{"formula": "Ag2AsS4Zn", "sg": "No. 82", "xc": "v2-sregTM", "density of states within about 0.4 eV of the Fermi energy [states/eV per atom]": 0.305}
{"formula": "Ga2PdY2", "sg": "No. 12", "case": "Zn_{Ga} center (4-fold site), Zn doping level: 25%", "xc": "SOGGA11", "density of states within about 0.4 eV of the Fermi energy [states/eV per atom]": 0.695}
{"formula": "In2Ta3Ti3", "sg": "No. 107", "xc": "optB88-vdW", "density of states within about 0.4 eV of the Fermi energy [states/eV per atom]": 1.033}
{"formula": "AuCa2Pt", "sg": "No. 38", "case": "neutral Ca_{Au} center, simulation box of 24 atoms", "xc": "r2SCAN meta-GGA", "density of states within about 0.4 eV of the Fermi energy [states/eV per atom]": 0.425}
{"formula": "AlAu2Zn2", "sg": "No. 13", "case": "neutral Al_{Zn} center (12-fold site), simulation box of 30 atoms", "xc": "HSE06 hybrid DFT", "density of states within about 0.4 eV of the Fermi energy [states/eV per atom]": 0.238}
{"formula": "Ag9Al16Cu9In2", "sg": "No. 8", "case": "near pair", "xc": "r2SCAN meta-GGA", "density of states within about 0.4 eV of the Fermi energy [states/eV per atom]": 0.283, "pair interaction energy E_int (negative values indicate attraction) [eV]": -0.199}
{"formula": "Mo2Ti", "sg": "No. 139", "case": "Zr_{Ti} center, site fraction 1/9", "xc": "r2SCAN meta-GGA", "density of states within about 0.4 eV of the Fermi energy [states/eV per atom]": 0.842}
{"formula": "Al12IrRh3", "sg": "No. 44", "xc": "DFT (PBEsol)", "density of states within about 0.4 eV of the Fermi energy [states/eV per atom]": 0.225, "alloy formation enthalpy from the P63/mmc parent compounds IrAl3 and RhAl3 [meV per atom]": 1.778}